{"formula": "ZrNbAl2", "sg": "#123", "xc": "DFT (r2SCAN)", "unscreened plasma energy of free electrons [eV]": 5.60, "least unscreened plasma energy over polarisations [eV]": 5.54, "lowest plasmon [eV]": 17.04, "plasmonic quality −ε1/ε2 at 633 nm": 0.21, "sunlight absorbed by an opaque piece [%]": 40, "daylight through a 10 nm film [%]": 32}
{"formula": "Ti6RuZn5", "sg": "Cmmm", "xc": "DFT (r2SCAN)", "nearest neighbours (Ti–Ru) [Å]": 2.65, "nearest neighbours (Ti–Zn) [Å]": 2.68}
{"formula": "Cu3Se2Cl", "sg": "#9", "xc": "DFT (r2SCAN)", "plasma frequency [eV]": 2.60, "rms Fermi velocity [×10⁵ m/s]": 2.87, "resistivity times mean free path [×10⁻¹⁶ Ω m²]": 22.6, "lowest plasma frequency [eV]": 2.43, "highest plasma frequency [eV]": 2.75, "resistivity times mean free path along best axis [×10⁻¹⁶ Ω m²]": 20.7}
{"formula": "Cs2PbS2", "sg": "#14", "xc": "r2SCAN+rVV10 shifted to the HSE06 gap", "computed onset above band gap [eV]": 0.41, "onset of direct absorption at 10 per μm [eV]": 3.29, "direct absorption at 589 nm [per μm]": 0.00, "efficiency of an ideal solar cell 0.5 μm thick by direct absorption [%]": 6.3}
{"formula": "RbNa2Np2O7", "sg": "#139", "xc": "DFT (r2SCAN)", "effective density of valence states at 300 K [per cm³]": 2.4e+21, "distance to the next valence band of its spin [eV]": 0.00, "distance to the valence top of the other spin [eV]": 1.19}
{"formula": "Na2UPo3", "sg": "C2/m", "xc": "r2SCAN+rVV10", "net magnetic moment [μB/atom]": 0.0}
{"formula": "NiCr2Te6", "sg": "P-31m", "xc": "r2SCAN+rVV10", "elastic constant (C11) [GPa]": 72.2, "elastic constant (C12) [GPa]": 34.2, "elastic constant (C13) [GPa]": 28.2, "elastic constant (C33) [GPa]": 36.5, "elastic constant (C44) [GPa]": 7.1, "elastic constant (C15) [GPa]": 4.5}
{"formula": "GdCuOSe", "sg": "#129", "xc": "DFT (r2SCAN)", "bulk over shear modulus": 2.29, "longitudinal sound speed [km/s]": 4.24, "transverse sound speed [km/s]": 2.23, "mean sound speed [km/s]": 2.49, "Debye temperature [K]": 290, "minimum lattice thermal conductivity [W/(m K)]": 0.74}
{"formula": "Ga2Te2Se", "sg": "#44", "xc": "r2SCAN+rVV10 shifted to the HSE06 gap", "refractive index at long wavelengths": 2.89, "electronic permittivity": 8.33, "refractive index at 589 nm": 3.34, "birefringence at long wavelengths": 0.066, "birefringence at 589 nm": 0.158, "onset of direct absorption at 1 per μm [eV]": 2.05}
{"formula": "La3PTe2", "sg": "#12", "xc": "r2SCAN+rVV10", "mean Bader basin volume (La) [Å³]": 24.0, "mean Bader basin volume (P) [Å³]": 33.6, "mean Bader basin volume (Te) [Å³]": 42.1}
{"formula": "Ba2Rh2Sn3", "sg": "#12", "xc": "DFT (r2SCAN)", "interband ε2 (0.5 eV)": 39, "interband ε2 (0.75 eV)": 23, "interband ε2 (1 eV)": 23, "interband ε2 (1.25 eV)": 15, "interband ε2 (1.5 eV)": 15, "interband ε2 (2 eV)": 14}
{"formula": "ScAuAl", "sg": "#189", "xc": "DFT (r2SCAN)", "width of hyperbolic range [eV]": 0.20, "mean interband ε2 from 800 to 2500 nm": 29}